Calculated properties

## SiCl4* → SiCl3* + Cl* on Mo3Si(110), Si-terminated, 3.7 PF3 nm⁻² precoverage, 1.35 nm² cell
optB88-vdW//rev-vdW-DF2 results
remark: the same calculation in rev-vdW-DF2 missed its lab check on clean surfaces' barriers; a lower path may have been missed; DFT didn't follow the whole path
activation energy from the adsorbed reactant: 0.87 eV
E_TS − E(gas-phase reactant): 0.16 eV

## the reaction SiH3N(CH3)2* → SiH2N(CH3)2* + H* on Si-terminated C54-TiSi2(111) precovered with 10.3 Cl per nm², 1.36 nm² cell
r2SCAN+rVV10//rev-vdW-DF2 results
remark: the same calculation in rev-vdW-DF2 missed its lab check on clean surfaces' barriers; the surface itself rearranges; the layer rearranges into a lower form than its reference; it may split as it lands; the layer has a lower arrangement that the search missed; counts from the reactant's rearranged layer; the top may be too high, as its layer is in a higher form than the reactant's; may include a further rebuilding of the surface
activation energy from the adsorbed reactant: 1.55 eV